First-principles data

Formula & Symmetry & Case & Theory & Remark & Site energy referenced to the most favourable position at the centre of the terrace [eV] \\
\hline
Al & Fm-3m & adsorbed atomic H on the (111) surface, unreconstructed, with the B step (close-packed, with a triangular microfacet), on the vicinal (332) surface with terraces 13.1 Å wide, one H per 8.5 Å of step, with H in the terrace's middle, bonded to 1 Al of the terrace & GGA-PBEsol & not checked against measurements; on a coarse k-mesh; may be a saddle & 0.15 \\